{"formula": "non-crystalline InGaZnO₄", "case": "O atom (bonded to 2 Ga and 1 Zn; 3.31 Å from the defect) at interstitial H (charge +1; as a hydroxyl; nearest metals Ga at 2.4 Å, Ga at 2.5 Å, In at 2.5 Å, In at 2.6 Å and Zn at 3.3 Å)", "xc": "HSE06 on r2SCAN geometries", "remark": "such values missed their lab check; a learned potential made the glass", "oxygen-17 quadrupolar coupling C_Q [MHz]": 5.83}